Simulation summary

formula, symmetry, case, method, remark, result
ScHfTi2Sb2, "I4mm, No. 107", "Mo substituting for Ti, 1 in 10", HSE06, doubtful: it includes the strain energy of another functional's geometry, substitution energy 0.31 eV
(010)-oriented MgSc5Se6 surface, "C2/m, No. 12", 11.5 Å film, PBEsol, -, work function 3.22 eV
V3Pd2, "I4/mmm, No. 139", "neutral vanadium monovacancy (13-fold site), 25-atom cell, V-rich", TM, doubtful: it includes the strain energy of another functional's geometry, defect formation energy 2.63 eV
Ru2Pt2CuAgAl12, "I4mm, No. 107", -, PBEsol, -, energy of formation -0.33 eV per atom
CaLa, -, "film, in (110) orientation,, about 10 Å thick ({100} on the underlying cubic axes), with Ba for the outermost Ca", optB88-vdW, -, density of states within about 0.2 eV of the Fermi level 1.549 states/eV per atom
MoRu4Co, "P-6m2, No. 187", -, PBEsol, -, lowest optical phonon at the zone centre (negative if imaginary) 73.98 cm⁻¹
TaRu3Al2, "P4/mmm, No. 123", -, HSE06, -, calculated band gap 0.00 eV
Cs2MgBr4, "I4/mmm, No. 139", -, revPBE0, -, calculated band gap 5.60 eV